Calculated properties

When the elementary step CCHCH(O)CCC* + * → CCCCHO* + CHC* on Ru(10-11) is calculated with RPBE//rev-vdW-DF2, the activation energy from the adsorbed reactant is 0.71 eV.

When the bond scission of adsorbed MoCl4 that gives MoCl3* and Cl* on molybdenum (110) is calculated with r²SCAN+rVV10//rev-vdW-DF2 (remark: the same calculation in rev-vdW-DF2 missed its lab check; the barrier may be too low, as DFT didn't follow the whole path; it probably has a faster way to split; the top lies below the separated reactants or products), the activation energy from the adsorbed reactant is 0.18 eV and the TS energy vs. gas-phase reactant is -5.73 eV.